Computed values

rVV10 predicts that Ni$_{2}$Te in Cmcm (biaxially strained by +1% in the (010) plane) has a minimum optical phonon frequency ω$_{min}$ at the Γ point (imaginary modes negative) of 73.17 cm^-1.
HSE gives Sn2Si2CGe3 in Amm2 (-4.5% uniaxial strain along [001]) a minimum optical phonon frequency ω$_{min}$ at the Γ point (imaginary modes negative) of 50.30 cm^-1.